Computed values

With ωB97M-V without VV10//ωB97X-D3(BJ), we obtain for gaseous Mn(CF3)(CO)4 (name: tetracarbonyl(trifluoromethyl)manganese) (remark: not checked against measurements) an isotropic static electronic polarizability of 15.2 Å^3.
With ωB97M-V without VV10//ωB97X-D3(BJ), we obtain for gaseous SbH(NEtMe)2 (name: bis(ethylmethylamido)hydridoantimony) (remark: not checked against measurements) an isotropic static electronic polarizability of 20.1 Å^3.
Calculations on gaseous SeH(NiPr2) (name: (diisopropylamido)hydridoselenium) with ωB97M-V without VV10//ωB97X-D3(BJ) (remark: not checked against measurements) yield an isotropic static electronic polarizability of 16.5 Å^3.
Calculations on gaseous LaH(tBu)2 (name: bis(tert-butyl)hydridolanthanum) with ωB97M-V without VV10//ωB97X-D3(BJ) (remark: not checked against measurements) yield an isotropic static electronic polarizability of 24.7 Å^3.
Calculations on gaseous Mo(CO)5(thf) (name: pentacarbonyl(tetrahydrofuran)molybdenum) with ωB97M-V without VV10//ωB97X-D3(BJ) (remark: not checked against measurements) yield an isotropic static electronic polarizability of 26.0 Å^3.